ZrTaIr2Si2 [Pmn21], neutral Ir-on-Zr antisite, 24-atom cell, from the pure elements by SevenNet-l3i5 (machine-learned potential) => defect formation energy 2.06 eV
Ag3As [P63/mmc], (0001) surface, 9.6 Å film by PET-OMat-S (machine-learned potential) => surface energy 0.54 J/m²
ordered PtGe0.5Si0.5, film, in (100) orientation,, ≈7-Å-thick layer with the outermost Ge substituted by Sn, indices in the ordered crystal's lattice basis by RPBE => work function 4.61 eV
Al1 Ga2 N3 [Imm2], neutral aluminum on the gallium site (Al_{Ga}), 30-atom supercell, referenced to the pure elements by PBE (remark: doubtful: it includes the strain energy of another functional's geometry) => defect formation energy -1.95 eV